DFT results

r2SCAN on r2SCAN+rVV10 geometries gives a C atom (bonded to H, 2 C and Hf; one of 5 alike) of intact adsorbed HfCp(NMe2)3 on bare (111) face of Cu<sub>2</sub>O (coverage 0.81 per nm²) (remark: another termination may be more stable; the surface is metastable, as it has a lower form; partly dissociated, with a bond stretched by over 18%; less sure, as electrons probably drifted into a level that the hole pulls down) a Bader charge of C with the core hole (hole charge included) of -1.29 e and a Bader electrons gained by the adsorbate upon core-hole creation (overestimates the charge transfer) of 0.23.
rev-vdW-DF2 predicts that an ordered monolayer of the silanetriol C10H7F17O3Si (O-H* + R-Si(OH)3 → O-Si(OH)2R* + H2O, R = 1H,1H,2H,2H-perfluorodecyl) on α-quartz SiO2(10-10) with 7.6 vicinal silanols per nm² (remark: this kind of calculation missed its lab check; the silanes aren't cross-linked) has a preferred areal density based on per-molecule energy (2.55 versus 3.82) of 3.82 molecules/nm².